First-principles data

formula; space group; case; theory; remark; result
bare Si(100), with buckled dimers (p(2×2)); -; "C atom (bonded to 3 H and C; C-C 1.53 Å; one of 2 alike) of intact adsorbed GaEt3, coverage 0.85 per nm²"; r²SCAN on r²SCAN+rVV10 geometries; at best metastable, as a reacted form is lower; "Bader charge on C in the ground state 0.01 e; C Bader charge (core-hole state, incl. hole charge) -1.11 e; increase in the adsorbate's Bader electron population with the core hole (an overestimate of the charge transfer) 0.14; range of initial-state C 1s core-level shifts among like atoms (max − min) 0.20 eV"
ruthenium; P6₃/mmc, no. 194; C interstitial at the (101̄2) coherent twin boundary; r²SCAN; -; "Bader charge of C at the lowest-energy site in the fault -0.86 e; d_min(C–X) at the minimum-energy site in the fault, X = any neighbouring atom 1.989 Å; Q_Bader(C), far from the fault -0.90 e; shortest bond length of C in the bulk-like region away from the fault 1.998 Å; defect relaxation volume away from the fault, in the bulk-like region 7.8 Å^3"
Ni2Si; Pnma; interstitial C, most stable site, C next to 2 Si and 4 Ni; r²SCAN; -; "Bader charge on C -1.90 e; C Bader volume 9.8 Å^3"
Si0.5Ge0.5(100)-(2×1), with one H on each dimer atom; -; "C atom (in C3H9Si; bonded to 3 H and Si; one of 3 alike) of the adsorbed product of the step Si-H* + SiMe3(NMe2) → Si-SiMe3* + HNMe2, coverage 0.82 per nm²"; r²SCAN on r²SCAN+rVV10 geometries; "one random arrangement of the alloy; the product may have lower forms"; "Bader charge on C in the ground state -0.74 e; C Bader charge (core-hole state, incl. hole charge) -1.40 e; increase in the adsorbate's Bader electron population with the core hole (an overestimate of the charge transfer) 0.56; range of initial-state C 1s core-level shifts among like atoms (max − min) 0.08 eV"
Mo(110)-(2×1)-O (θ = 1/2, 3-fold hollow sites); -; "C atom (bonded to N and 2 C; one of 2 alike) of intact adsorbed benzotriazole, adsorbed at an areal density of 0.89/nm²"; r²SCAN on r²SCAN+rVV10 geometries; -; "Bader charge on C in the ground state 0.36 e; C Bader charge (core-hole state, incl. hole charge) -0.84 e; increase in the adsorbate's Bader electron population with the core hole (an overestimate of the charge transfer) 0.80; range of initial-state C 1s core-level shifts among like atoms (max − min) 0.22 eV"
dried amorphous SiO₂ surface with strained, exposed Si and a free OH density of 1.4 nm⁻²; -; "C atom (bonded to 3 H and O; one of 3 alike) of intact adsorbed Si(nPr)(OMe)3, adsorbed at an areal density of 0.69/nm²"; r²SCAN on r²SCAN+rVV10 geometries; "one small patch, and a learned potential made the glass; the surface is metastable, as it has a lower form"; "Bader charge on C in the ground state 0.41 e; C Bader charge (core-hole state, incl. hole charge) -0.59 e; increase in the adsorbate's Bader electron population with the core hole (an overestimate of the charge transfer) 0.10; range of initial-state C 1s core-level shifts among like atoms (max − min) 0.41 eV"
a-InGaZnO₄ (6.9 OH/nm²); -; "C atom (bonded to 3 H and N; one of 6 alike) of intact adsorbed HfCp(NMe2)3, adsorbed at an areal density of 0.86/nm²"; r²SCAN on r²SCAN+rVV10 geometries; "one small patch, and a learned potential made the glass; the surface is metastable, as it has a lower form"; "Bader charge on C in the ground state 0.36 e; C Bader charge (core-hole state, incl. hole charge) -0.79 e; increase in the adsorbate's Bader electron population with the core hole (an overestimate of the charge transfer) 0.14; range of initial-state C 1s core-level shifts among like atoms (max − min) 0.33 eV"
bare alpha-Al₂O₃ (0001); -; "C atom (bonded to 3 H and Si; one of 3 alike) of intact adsorbed SiMe3(NMe2), adsorbed at an areal density of 0.73/nm²"; r²SCAN on r²SCAN+rVV10 geometries; -; "Bader charge on C in the ground state -0.78 e; C Bader charge (core-hole state, incl. hole charge) -1.43 e; increase in the adsorbate's Bader electron population with the core hole (an overestimate of the charge transfer) 0.07; range of initial-state C 1s core-level shifts among like atoms (max − min) 0.40 eV"
a-HfO₂ (6.7 OH/nm²); -; C atom (bonded to 3 C) of intact adsorbed benzaldehyde, adsorbed at an areal density of 0.84/nm²; r²SCAN on r²SCAN+rVV10 geometries; one small patch, and a learned potential made the glass; "Bader charge on C in the ground state 0.00 e; C Bader charge (core-hole state, incl. hole charge) -1.26 e; increase in the adsorbate's Bader electron population with the core hole (an overestimate of the charge transfer) 0.14"
hydroxylated wurtzite ZnO(0001) (5.6 bridging OH/nm²); -; "C atom (in C2H5Zn; bonded to 2 H, C and Zn) of the adsorbed product of the step O-H* + ZnEt2 → O-ZnEt* + C2H6, adsorbed at an areal density of 0.92/nm²"; r²SCAN on r²SCAN+rVV10 geometries; "the slab has an unscreened polarization field; the product may have lower forms"; "Bader charge on C in the ground state -0.27 e; C Bader charge (core-hole state, incl. hole charge) -1.13 e; increase in the adsorbate's Bader electron population with the core hole (an overestimate of the charge transfer) 0.21"
gaseous N,N'-dimethylacetamidine (HMe-amd); -; C atom (bonded to 3 H and C), single molecule in vacuum; r²SCAN on r²SCAN+rVV10 geometries; -; "Bader charge on C in the ground state 0.00 e; C Bader charge (core-hole state, incl. hole charge) -1.09 e"
(111) surface of TiN with a full oxygen overlayer where the next nitrogen layer would lie and hydrogen on every third oxygen atom; -; "C atom (bonded to 3 H and Al; one of 2 alike) of intact adsorbed AlMe2Cl, adsorbed at an areal density of 1.08/nm²"; r²SCAN on r²SCAN+rVV10 geometries; an idealized termination; Bader charge on C in the ground state -0.73 e
NH₂/NH₃-terminated AlN(0001) (3:1, one adsorbate on each top Al atom); -; "C atom (in C5HF6O2, which has no bond to the surface; bonded to H and 2 C) of reacted hexafluoroacetylacetone (enol) (split into C5HF6O2 (with no bond to the surface) and H (on N)), adsorbed at an areal density of 1.00/nm²"; r²SCAN on r²SCAN+rVV10 geometries; "the slab has an unscreened polarization field; other products may be lower"; "Bader charge on C in the ground state 0.06 e; C Bader charge (core-hole state, incl. hole charge) -1.23 e; increase in the adsorbate's Bader electron population with the core hole (an overestimate of the charge transfer) 0.08"
clean Al(111); -; "C atom (bonded to H and 2 C; one of 3 alike) of intact adsorbed pyridine, adsorbed at an areal density of 0.91/nm²"; r²SCAN on r²SCAN+rVV10 geometries; -; "Bader charge on C in the ground state 0.00 e; range of initial-state C 1s core-level shifts among like atoms (max − min) 0.29 eV"
bare NiAl(110); -; "C atom (in C5O5W; bonded to O and W; one of 4 alike) of reacted W(CO)6 (split into C5O5W (on Al and Ni) and CO (on Ni)), coverage 1.08 per nm²"; r²SCAN on r²SCAN+rVV10 geometries; other products may be lower; "Bader charge on C in the ground state 0.77 e; C Bader charge (core-hole state, incl. hole charge) 0.13 e; increase in the adsorbate's Bader electron population with the core hole (an overestimate of the charge transfer) 0.93"
bare Ge(100) in the p(2×2) buckled-dimer reconstruction; -; "C atom (bonded to 3 H and N; one of 2 alike) of intact adsorbed SiMe3(NMe2), adsorbed at an areal density of 0.78/nm²"; r²SCAN on r²SCAN+rVV10 geometries; -; "Bader charge on C in the ground state 0.23 e; C Bader charge (core-hole state, incl. hole charge) -0.81 e; increase in the adsorbate's Bader electron population with the core hole (an overestimate of the charge transfer) 0.21"
hydroxylated anatase TiO₂(001) surface (4.7 terminal OH/nm²); -; "C atom (in C6H15O3Ti; bonded to 3 H and C; one of 4 alike) of the adsorbed product of the step O-Ti(OiPr)3* + H2O → O-Ti(OH)(OiPr)2* + iPrOH (earlier: Ti(OiPr)4 binds at O-H and loses OiPr as iPrOH), adsorbed at an areal density of 0.78/nm²"; r²SCAN on r²SCAN+rVV10 geometries; "the real surface's full reconstruction is left out; the product may have lower forms"; "Bader charge on C in the ground state 0.06 e; C Bader charge (core-hole state, incl. hole charge) -1.10 e; increase in the adsorbate's Bader electron population with the core hole (an overestimate of the charge transfer) 0.11; range of initial-state C 1s core-level shifts among like atoms (max − min) 0.24 eV"
gaseous (tert-butyl)phosphine (PH2(tBu)); -; C atom (bonded to 3 C and P), isolated molecule; r²SCAN on r²SCAN+rVV10 geometries; -; "Bader charge on C in the ground state -0.37 e; C Bader charge (core-hole state, incl. hole charge) -1.25 e"
adsorbate-free cubic-phase TaN(100) with structural distortion; -; "C atom (in C2H3O; bonded to O and C, and to Ta of the surface) of reacted acetic acid (split into C2H3O (on Ta) and OH (on Ta)), adsorbed at an areal density of 0.65/nm²"; r²SCAN on r²SCAN+rVV10 geometries; "the thin slab distorts; the surface is metastable, as it has a lower form; other products may be lower"; "Bader charge on C in the ground state 0.44 e; C Bader charge (core-hole state, incl. hole charge) -0.43 e; increase in the adsorbate's Bader electron population with the core hole (an overestimate of the charge transfer) 1.12"
bare CoSi2(111), ending in a Si-Co-Si trilayer; -; C atom (bonded to 3 H and C) of intact adsorbed BuSH, coverage 0.91 per nm²; r²SCAN on r²SCAN+rVV10 geometries; the hole is probably overscreened in this small cell; "C Bader charge (core-hole state, incl. hole charge) -1.08 e; increase in the adsorbate's Bader electron population with the core hole (an overestimate of the charge transfer) 0.30"
hydroxylated (1̄11) surface of monoclinic ZrO₂ with 4.5 bridging OH groups per nm²; -; "C atom (in C12H33HfN4; bonded to 2 H, N and C; one of 4 alike) of reacted Hf(NEtMe)4 (turned into C12H33HfN4 (with H from the slab, on O and Zr)), adsorbed at an areal density of 0.75/nm²"; r²SCAN on r²SCAN+rVV10 geometries; other products may be lower; "Bader charge on C in the ground state 0.40 e; C Bader charge (core-hole state, incl. hole charge) -0.72 e; increase in the adsorbate's Bader electron population with the core hole (an overestimate of the charge transfer) 0.14; range of initial-state C 1s core-level shifts among like atoms (max − min) 0.25 eV"
bare NiSi(010), in the setting Pnma, whose b is the shortest axis; -; C atom (bonded to 3 H and O) of intact adsorbed SiMe3(OMe), coverage 0.89 per nm²; r²SCAN on r²SCAN+rVV10 geometries; "the thin slab distorts; the surface is metastable, as it has a lower form"; "Bader charge on C in the ground state 0.34 e; C Bader charge (core-hole state, incl. hole charge) -0.69 e; increase in the adsorbate's Bader electron population with the core hole (an overestimate of the charge transfer) 0.46"
Ir(111), with a quarter layer of O in fcc hollows (2×2); -; "C atom (bonded to 2 H and 2 C; one of 2 alike) of intact adsorbed (1,3-cyclohexadiene)(methylcyclopentadienyl)iridium, coverage 0.98 per nm²"; r²SCAN on r²SCAN+rVV10 geometries; the hole is probably overscreened in this small cell; "C Bader charge (core-hole state, incl. hole charge) -1.06 e; increase in the adsorbate's Bader electron population with the core hole (an overestimate of the charge transfer) 0.39"